Computed values

Crystal; Theory; Energy relative to the starting structure [eV]
HfO2: the (−111) surface of monoclinic HfO2 with 1 O and 4 H added, structure 08e428; r²SCAN; -3.26
Si: the Si(001) surface with 1 B, 2 P and 1 H added, structure db03c8; PBEsol; -2.11